First-principles data

## rock-salt PbSe, point defect Gd_Pb, sublattice concentration 1/16
HISS results
computed max. energy gap near EF: 0.884 eV
computed highest occupied to lowest unoccupied eigenvalue gap: 0.000 eV
expt.: undoped PbSe (cubic, Fm-3m): band gap = 0.28 eV

## Cd2In2O5 (space group R3m), point defect Va_O^0 (site 4 of 5), 36-atom simulation cell
HSE06 results
computed max. energy gap near EF: 0.501 eV
computed highest occupied to lowest unoccupied eigenvalue gap: 0.501 eV

## SnGe2Si5 (space group P-42m), Ga substituting for Sn, 1 in 4
HSE06 results
computed max. energy gap near EF: 0.684 eV
computed highest occupied to lowest unoccupied eigenvalue gap: 0.000 eV

## Ga2BP3 (space group Cm), point defect In_B, sublattice concentration 1/6
B3LYP results
computed max. energy gap near EF: 2.225 eV
computed highest occupied to lowest unoccupied eigenvalue gap: 2.225 eV

## ilmenite NiTiO3, point defect Bi_Ti, sublattice concentration 1/8
r2SCAN+rVV10 results
remark: not the ground state
computed max. energy gap near EF: 1.099 eV
computed highest occupied to lowest unoccupied eigenvalue gap: 0.346 eV

## Chevrel phase CeMo6Se8 (space group R-3)
PBE0 results
computed max. energy gap near EF: 1.120 eV
computed highest occupied to lowest unoccupied eigenvalue gap: 1.120 eV

## ZrSHCl (space group R3m)
LDA results
computed max. energy gap near EF: 1.979 eV
computed highest occupied to lowest unoccupied eigenvalue gap: 1.979 eV

## AuAgS4 (space group P2/c)
r2SCAN+D3(BJ)-ATM results
computed max. energy gap near EF: 0.482 eV
computed highest occupied to lowest unoccupied eigenvalue gap: 0.482 eV